Computed values

Calculations on triclinic Sr16AcBi7Sc7PaO48 (#1) with HSE06 yield a theoretical energy band gap of 3.28 eV.
With r2SCAN+U, we obtain for tetragonal CeNi2O4 (#129) a theoretical density of 6.80 g/cm3 and a formation energy ΔE_cp relative to the most competing phases of 141 meV/atom.
Calculations on the (211) surface plane of Heusler Ni2TiGa (spin-unpolarized) with r2SCAN yield a surface energy σ of 2.15 J/m2.
With r2SCAN, we obtain for monoclinic Pr3IrTe2 (#12) a theoretical density of 7.70 g/cm3, a formation energy ΔE_cp relative to the most competing phases of 27 meV/atom and a total density of states (TDOS) at E_F of 0.62 per eV per atom.
Calculations on cubic BiBO3 (#198) with r2SCAN yield an elastic shear modulus of 3 GPa and a Young's modulus (Y) of 3 GPa.
Calculations on the (10-10) surface plane of hexagonal Nb3Te4 (#176) (slab: large) with RPBE yield a RPBE adsorption energy of N of -1.67 eV.
With r2SCAN, we obtain for orthorhombic RuNb8O9 (#47) (spin-unpolarized) a volume of 12.3 Å3/atom.
With r2SCAN, we obtain for the (11-1) surface plane of monoclinic Ag3VO4 (#15) (remark: may be polar) a surface energy σ of 0.50 J/m2.
Calculations on orthorhombic Gd2WO6 (#19) with HSE06 yield a theoretical min. direct gap of 4.95 eV.
Calculations on Hf3C2Te2 (R-3m) with r2SCAN+D4 yield a heat of formation of -0.95 eV atom⁻¹.
With HSE06, we obtain for tetragonal TbBiCu2O2S2 (#99) (remark: 4f levels left out) a theoretical min. direct gap of 1.80 eV and a theoretical band-gap energy (incl. SOC) of 1.53 eV.
Calculations on the (20-1) surface plane of monoclinic Li2VF6 (#12) with HSE06, as a correction to r2SCAN+rVV10 yield a HSE06 ionization potential of 9.13 eV and a HSE06 electron affinity of the most stable surface of 5.86 eV.